Simulation summary

[r²SCAN ΔSCF] Si, Ni-S pair (Ni_{i}–S_{Si}), charge 0, atom: Ni with 1 S at 2.17 Å and 5 Si at 2.29 to 2.60 Å, part of the defect (remark: such values missed their lab check, which had only other elements; one k-point can split like atoms by about 0.3 eV): Ni 2p core-level shift with respect to the nickel interstitial in the 0 charge state = 0.30 eV, Ni 2p BE shift due to initial-state effects, relative to the Ni_i defect at q = 0 = 0.54 eV, final-state relaxation contribution to the Ni 2p BE shift (reference: Ni interstitial at charge 0) = -0.24 eV